Calculated properties

According to r2SCAN+rVV10, zinc blende Al0.75Sc0.25N with Hf on 12.5% of the cation sites and compensating vacancies on 4.17% of the cation sites (stress-free, one quasi-random Al28Sc12Hf6N48 cell) has an effective coordination number of Al of 4.0, a mean bond length of Al of 1.910 Å, an effective coordination number of Sc of 4.0, a mean bond length of Sc of 2.079 Å, an effective coordination number of Hf of 4.1 and a mean bond length of Hf of 2.050 Å.

According to r2SCAN+rVV10, wurtzite Al0.75Sc0.25N doped with 4.17% In on the cation sites (0 GPa, Al34Sc12In2N48 quasirandom supercell, single configuration) has an effective coordination number of Al of 4.0, a mean bond length of Al of 1.903 Å, an effective coordination number of Sc of 4.0, a mean bond length of Sc of 2.077 Å, an effective coordination number of In of 4.0 and a mean bond length of In of 2.123 Å.

According to r2SCAN+rVV10, zinc blende Al0.75Sc0.25N doped with 25% Ga on the cation sites (0 GPa, Al24Sc12Ga12N48 quasirandom supercell, single configuration) has an effective coordination number of Al of 4.0, a mean bond length of Al of 1.907 Å, an effective coordination number of Sc of 4.0, a mean bond length of Sc of 2.065 Å, an effective coordination number of Ga of 4.0 and a mean bond length of Ga of 1.957 Å.

According to r2SCAN+rVV10, AlN in the flat-layer P6_3/mmc-type hexagonal structure (planarity imposed), with Mg on 16.7% and Ta on 8.33% of cation sites (in-plane lattice fixed to that of wurtzite (0001) at +1% biaxial strain, one Al36Mg8Ta4N48 special quasirandom structure) has an effective coordination number of Al of 3.8, a mean bond length of Al of 1.865 Å, an effective coordination number of Mg of 4.3, a mean bond length of Mg of 2.000 Å, an effective coordination number of Ta of 4.3 and a mean bond length of Ta of 1.958 Å.

According to r2SCAN+rVV10, hexagonal wurtzite Al0.67Sc0.33N with a cation-site Ti fraction of 4.17% and an anion-site C fraction of 4.17% (0 GPa, Al30Sc16Ti2C2N46 quasirandom supercell, single configuration) has an effective coordination number of Al of 4.0, a mean bond length of Al of 1.911 Å, an effective coordination number of Sc of 4.0, a mean bond length of Sc of 2.084 Å, an effective coordination number of Ti of 4.0 and a mean bond length of Ti of 1.957 Å.

According to r2SCAN+rVV10, h-BN-like bulk AlN (layers kept flat) with 2.08% cation-site Mg and 2.08% anion-site O substitution (0 GPa, Al47MgN47O quasirandom supercell, single configuration) has an effective coordination number of Al of 4.7, a mean bond length of Al of 1.944 Å, an effective coordination number of Mg of 4.9, a mean bond length of Mg of 2.053 Å, an effective coordination number of N of 4.7 and a mean bond length of N of 1.945 Å.

According to r2SCAN+rVV10, wurtzite Al0.75Sc0.25N doped with 16.7% La on the cation sites ((0001) film, εxx = εyy = +1%, single SQS cell (Al28Sc12La8N48)) has an effective coordination number of Al of 3.9, a mean bond length of Al of 1.929 Å, an effective coordination number of La of 4.1, a mean bond length of La of 2.352 Å, an effective coordination number of Sc of 4.0 and a mean bond length of Sc of 2.114 Å.

At the r2SCAN+rVV10 level, ZB AlN containing 8.33% zinc and 8.33% silicon (cation basis) (0 GPa, Al40Zn4Si4N48 quasirandom supercell, single configuration) shows an effective coordination number of Al of 4.0, a mean bond length of Al of 1.886 Å, an effective coordination number of Si of 3.9, a mean bond length of Si of 1.771 Å, an effective coordination number of Zn of 4.0 and a mean bond length of Zn of 2.011 Å.

According to r2SCAN+rVV10, hexagonal wurtzite Al0.67Sc0.33N with a cation-site Zn fraction of 4.17% and an anion-site O fraction of 4.17% (0 GPa, Al30Sc16Zn2N46O2 quasirandom supercell, single configuration) has an effective coordination number of Al of 4.0, a mean bond length of Al of 1.904 Å, an effective coordination number of Sc of 4.0, a mean bond length of Sc of 2.073 Å, an effective coordination number of Zn of 3.9 and a mean bond length of Zn of 2.043 Å.

At the r2SCAN+rVV10 level, Mg and Zr co-doped wurtzite AlN (8.33% and 8.33% of cation sites, respectively) (0 GPa, Al40Mg4Zr4N48 quasirandom supercell, single configuration) shows an effective coordination number of Al of 4.0, a mean bond length of Al of 1.896 Å, an effective coordination number of Mg of 4.0, a mean bond length of Mg of 2.055 Å, an effective coordination number of Zr of 4.0 and a mean bond length of Zr of 2.056 Å.

According to r2SCAN+rVV10, wurtzite AlN doped with 8.33% La on the cation sites (0 GPa, Al44La4N48 quasirandom supercell, single configuration) has an effective coordination number of Al of 4.0, a mean bond length of Al of 1.904 Å, an effective coordination number of La of 4.1, a mean bond length of La of 2.314 Å, an effective coordination number of N of 3.7 and a mean bond length of N of 1.908 Å.

According to r2SCAN+rVV10, wurtzite AlN with Zn on 16.7% of the cation sites and Zr on 16.7% of the cation sites ((0001) film at +3% biaxial strain, one quasi-random Al32Zn8Zr8N48 cell) has an effective coordination number of Al of 3.9, a mean bond length of Al of 1.922 Å, an effective coordination number of Zn of 3.9, a mean bond length of Zn of 2.066 Å, an effective coordination number of Zr of 4.1 and a mean bond length of Zr of 2.092 Å.

According to r2SCAN+rVV10, layered hexagonal phase of AlN with an antimony cation fraction of 16.7%, constrained to stay flat (0 GPa, Al40Sb8N48 quasirandom supercell, single configuration) has an effective coordination number of Al of 4.4, a mean bond length of Al of 1.957 Å, an effective coordination number of Sb of 3.8, a mean bond length of Sb of 2.170 Å, an effective coordination number of N of 4.2 and a mean bond length of N of 1.972 Å.

At the r2SCAN+rVV10 level, dual cation-doped m-ZrO2 (P21/c) with Al on 6.25% and Ga on 6.25% of cation sites and charge-compensating vacancies on 3.12% of O sites (0 GPa, Zr28Al2Ga2O62 quasirandom supercell, single configuration) shows an effective coordination number of Al of 5.1, a mean bond length of Al of 1.907 Å, an effective coordination number of Zr of 6.5, a mean bond length of Zr of 2.128 Å, an effective coordination number of Ga of 4.9 and a mean bond length of Ga of 1.949 Å.

According to r2SCAN+rVV10, Si-doped rocksalt AlN with Si on 6.25% of cation sites and charge-compensating cation vacancies on 2.08% (0 GPa, Al44Si3N48 quasirandom supercell, single configuration) has an effective coordination number of Al of 5.9, a mean bond length of Al of 2.012 Å, an effective coordination number of Si of 5.9, a mean bond length of Si of 1.922 Å, an effective coordination number of N of 5.8 and a mean bond length of N of 2.005 Å.

At the r2SCAN+rVV10 level, wurtzite AlN doped with 16.7% In on the cation sites ((0001) film, εxx = εyy = +3%, single SQS cell (Al40In8N48)) shows an effective coordination number of Al of 4.0, a mean bond length of Al of 1.928 Å, an effective coordination number of In of 4.0, a mean bond length of In of 2.146 Å, an effective coordination number of N of 3.8 and a mean bond length of N of 1.946 Å.